Calculated properties

[r2SCAN] ZnIn6Sn (C2/m): states at the Fermi level = 0.43 per eV per atom
[r2SCAN+U] NaYPuCl6 (P-31c): sizes of spin moments (with spin-orbit coupling, Pu) = 5.36 μB, net spin moment (with spin-orbit coupling) = 5.86 μB per formula unit